| crystal | space group | system | expt. | functional | result |
|---|---|---|---|---|---|
| rhombohedral Pb$_3$CdSe$_4$ | R$\bar{3}$m | temperature: 600, bands: hse06, doping: 19 | - | Boltzmann transport with scattering in proportion to the density of states (r2SCAN's bands fitted to HSE06's, with spin-orbit coupling) | thermoelectric power for 10¹⁹ electrons/cm³ at 600 K in the DOS scattering model -159 uV/K; S (p = 10¹⁹ cm⁻³, T = 600 K, 1/τ ∝ DOS) 121 uV/K |
| SrGeSe2 | Pmc21 | - | - | DFT (r2SCAN) | maximum directional lattice thermal conductivity at 300 K from the Boltzmann transport equation with r2SCAN 2.52 W/m-K |
| tetragonal Ho$_2$ZnSb$_4$ | P$\bar{4}$m2 | (111) slab | - | DFT (r2SCAN) | surface energy σ 0.7 J m⁻² |
| tetragonal Li$_5$Ni$_2$O$_2$F$_5$ | I4/mmm | - | - | r2SCAN+U | shear modulus 70 GPa; E-modulus 173 GPa |
| tetragonal KInTe$_2$ | I4/mcm | - | - | DFT (r2SCAN) | maximum directional lattice thermal conductivity at 300 K from the Boltzmann transport equation with r2SCAN 2.60 W/m-K |
| cubic VCo | Fd$\bar{3}$m | (211) slab | - | DFT (r2SCAN) | workfunction 3.8 eV |
| Ni6GeO8 | Fm-3m | - | - | r2SCAN+U | bulk modulus 186 GPa |
| Ca12MgZn5 | Immm | - | - | Meep, on r2SCAN | contrast for dense lines and spaces on the mask 95.1 %; mask's best-focus shift between two pitches 18.0 nm |
| orthorhombic Cu$_2$ZnSiS$_4$ | - | - | band gap 3.04 eV (orthorhombic, wurtzite-derived) | DD-r2SCANH with spin-orbit coupling | calculated E$_{gap}$ 2.9 eV |
| monoclinic Cu$_2$Mg(PO$_4$)$_2$ | P2$_1$/c | - | - | hybrid DFT (HSE06) | cell volume per atom 12 Å3/atom |
| cubic ordered Sr$_{0.75}$Ca$_{0.25}$O | Pm$\bar{3}$m | - | - | DFT (r2SCAN) | total (electronic + ionic) dielectric constant 38 |
| orthorhombic Y$_2$Ge | Pnma | (100) slab | - | r2SCAN+rVV10 | surface energy σ 1.1 J m⁻² |